## C6H4AgN5(0 2 1) [P-1], terminated by H over AgCNH2, from the bulk band edges
HSE results
ionisation energy: 6.52 eV

## MgBeS<sub>2</sub>(102) surface [I-42d, #122], top layer S, then Mg<sub>2</sub>Be<sub>2</sub>S<sub>2</sub>, from the bulk band edges
r²SCAN results
ionisation energy: 6.66 eV

## Zn<sub>2</sub>InGaO<sub>5</sub>(11-20) surface [P6<sub>3</sub>/mmc, #194], top layer Zn<sub>2</sub>InGaO<sub>5</sub>, then Zn<sub>2</sub>InGaO<sub>5</sub>, from the bulk band edges
r²SCAN results
ionisation energy: 6.25 eV

## HgCd4Se5 [R3m], (01-120) surface, ending in HgCd4Se5 over HgCd4Se5, from the bulk band edges
HSE results
ionisation energy: 6.04 eV

## Cu<sub>3</sub>PSe<sub>3</sub>S(010) surface [Cm, #8], top layer CuPSeS, then CuSe, from the bulk band edges
r²SCAN results
ionisation energy: 5.66 eV

## iron trigallide (FeGa<sub>3</sub>) [P4<sub>2</sub>/mnm, #136], (111) face, top layer Ga, then 2 Ga, from the bulk band edges
r²SCAN results
ionisation energy: 4.77 eV

## scheelite-type lanthanum orthoarsenate(001) surface, top layer 2 O, then LaAs, from the bulk band edges
HSE results
ionisation energy: 8.27 eV

## Mg<sub>2</sub>ZnSeS<sub>2</sub>(110) surface [Cmc2<sub>1</sub>, #36], top layer MgZnSeS, then Mg<sub>2</sub>S<sub>2</sub>, from the bulk band edges
r²SCAN results
ionisation energy: 6.61 eV